a-Ga₂O₃, Ga atom (neighbours O at 1.82, 1.83, 1.84 and 1.96 Å; nearest metal Ga at 2.79 Å; 2.94 Å from the defect) at interstitial H (charge 0; as unbonded H; nearest metals Ga at 2.4 Å, Ga at 2.7 Å, Ga at 2.8 Å, Ga at 2.9 Å and Ga at 3.0 Å) by HSE06 on r2SCAN geometries (remark: a learned potential made the glass; this form is never the stable one in HSE06) → integrated s spin density within the atom's PAW sphere -0.001 electrons, on-site p spin magnetisation within the PAW radius -0.001 electrons, d contribution to the atomic spin moment inside the PAW sphere 0.000 electrons
reaction TaCp(CO)4(g) + 4 SiH3Cl(g) → TaSi2(s) + 2 SiH2Cl2(g) + 5/2 C2H4(g) + 4 CO(g) + 3/2 H2(g) by r2SCAN+rVV10//rev-vdW-DF2 (remark: this method missed its lab check, putting depositions too far uphill) → ΔE_rxn (electronic) 2.03 eV, Gibbs free energy of reaction at 200 °C and 1 bar partial pressure of each gas -1.29 eV, Gibbs free energy of reaction at 300 °C and 1 bar partial pressure of each gas -1.98 eV, Gibbs free energy of reaction at 400 °C and 1 bar partial pressure of each gas -2.66 eV
a-InGaZnO₄, H atom (of a hydroxyl; nearest O at 0.965 and 2.89 Å; its O has Ga at 1.96 Å (which has 5 O), Zn at 2.15 Å (5 O), In at 2.63 Å (4 O)) at interstitial H (charge -1; as a hydroxyl; nearest metals Ga at 2.5 Å, Zn at 2.7 Å, In at 3.0 Å, In at 3.2 Å and Zn at 3.6 Å) by DFT (r2SCAN) (remark: such values missed their lab check, which had only other elements; a learned potential made the glass; metals trap two of the electrons, and in HSE06 such forms are almost never as stable as charge +1; includes a lasting rearrangement of the glass) → quadrupolar coupling C_Q(²H) 0.307 MHz, ηQ 0.03
hydrogen-terminated silicon (100)-(2×1) with one hydrogen atom at each end of every dimer, band of the C-H stretch of CH bonded to two C and Hf (5 modes per cell) at the reacting site after the step Si-H* + HfCp(NMe2)3 → Si-Hf(C5H5)(NMe2)2* + HNMe2, in-plane cell area of 1.2 nm² by DFT (PBEsol) (remark: not checked against measurements; the product may have lower forms) → out-of-plane IR intensity per cell 1.9 km/mol
low quartz (silica), Ir dopant on a Si site, total spin moment of 2 μB in the -3 charge state and 1 μB in the -4 charge state by DFT (r2SCAN) (remark: the spin is unsure; an unsure charge correction; such values missed their lab check) → emission linewidth at 0 K for hole capture by the -4 charge state 0.58 eV
Ru(C2H4) adsorbed on Ru(10-15) by rev-vdW-DF2 (remark: this method missed its lab check) → E_f [reference phases: Ru(s), CH₄(g), H₂(g)] 1.06 eV
surface reaction Al(C₂H₅)₃Cl_ads → Al(C₂H₅)₃_ads + Cl_ads on Al₃Sc(111), Al/Sc termination by harmonic transition-state theory on RPBE//rev-vdW-DF2 (remark: the barrier may be too low, as DFT didn't follow the whole path) → lg(k_fwd/s⁻¹) at 200 °C 10.3, lg(k_fwd/s⁻¹) at 300 °C 10.6, lg(k_fwd/s⁻¹) at 400 °C 10.8, log₁₀(k_−1/s⁻¹), reverse step, per site with θ = 1 for each reacting adsorbate, T = 300 °C 9.1
bare Mo(110), reaction C4H7O* + H2O → butanal + OH* at a full inhibitor layer of butanal (bound by butanal → C4H7O* + ½ H2; 5.9 per nm²), 1.54 nm² cell by RPBE//r2SCAN+rVV10 (remark: r2SCAN+rVV10 missed its lab check on layers' densities and losses; the reference surface relaxed to a lower form) → ΔE, separated reactants → adsorbed products 0.18 eV, overall energy change of reaction from isolated reactants to isolated products -1.26 eV, reaction energy from the separated reactants to the separated products, with the surface annealed -1.25 eV, gaseous product desorption energy -1.44 eV